Formula & Space group & Method & Shortest Hg–Hg bond length [Å] & d$_{NN}$(Hg–Bi) [Å] & d$_{NN}$(K–Hg) [Å] \\
\hline
BiHg$_{2}$K$_{2}$ & Immm, orthorhombic & r2SCAN+rVV10 & 3.04 & 3.16 & 3.44 \\